With HSE06 on r2SCAN geometries, we obtain for an additional Bi atom in carbon-doped oxide (SiCOH) with one methyl per Si atom (charge q = +1, E_F − E_VBM = E_g/2, mean of the per-cell minimum-energy sites) (remark: not checked against measurements; the glass is a bond-switching model) a solution energy relative to a free Bi atom of 0.80 eV.